P-6m2 TaN(11-20) on I4/mcm Nb5Si3(100), fit 4; r2SCAN+rVV10; work of separation (WoS): 3.82 J/m2; smallest cross-interface atomic separation: 2.11 Å; contact potential difference Φ(TaN) − Φ(Nb5Si3): 0.703 eV
hafnium silicate (110) covered by hafnium carbide (100); r2SCAN+rVV10 (remark: this method failed a lab check: work of separation); work of separation (WoS): 0.625 J/m2
barium hexafluorostannate (10-10) covered by hafnium carbide (100); r2SCAN+rVV10 (remark: this method failed a lab check: work of separation); work of separation (WoS): 0.863 J/m2
Sr3P4(010) covered by thorium disulfide (001); r2SCAN+rVV10; work of separation (WoS): 1.10 J/m2; smallest cross-interface atomic separation: 2.81 Å; potential step due to the interface dipole: 0.865 eV
CsS(010) covered by Ti6O(0001); r2SCAN+rVV10 (remark: this method failed a lab check: work of separation); work of separation (WoS): 1.44 J/m2
titanium cobalt antimonide (110) covered by germanium(110); r2SCAN+rVV10; work of separation (WoS): 2.90 J/m2; smallest cross-interface atomic separation: 2.32 Å; potential step due to the interface dipole: 0.376 eV
titanium nitride (100) covered by Ta2GaC(0001); r2SCAN+rVV10; work of separation (WoS): 2.89 J/m2; smallest cross-interface atomic separation: 2.19 Å; contact potential difference Φ(Ta2GaC) − Φ(TiN): 2.35 eV
Cu6Sn5(001) covered by lithium(110), coincidence cell 4; r2SCAN+rVV10; work of separation (WoS): 1.99 J/m2; smallest cross-interface atomic separation: 2.47 Å; contact potential difference Φ(Li) − Φ(Cu6Sn5): -1.06 eV
silver(100) covered by hafnium disilicide (010); r2SCAN+rVV10; work of separation (WoS): 2.30 J/m2; smallest cross-interface atomic separation: 2.50 Å; contact potential difference Φ(HfSi2) − Φ(Ag): -0.0682 eV
zinc selenide (110) covered by copper indium diselenide (110); r2SCAN+rVV10; work of separation (WoS): 1.06 J/m2; smallest cross-interface atomic separation: 2.38 Å; potential step due to the interface dipole: 0.0345 eV
C2/m CuAl(11-2) on P63/mmc MoS2(0001); r2SCAN+rVV10 (remark: this method failed a lab check: work of separation); work of separation (WoS): 0.683 J/m2
CaPdF6(01-12) covered by hexagonal carbon(0001); r2SCAN+rVV10 (remark: this method failed a lab check: work of separation); work of separation (WoS): 0.258 J/m2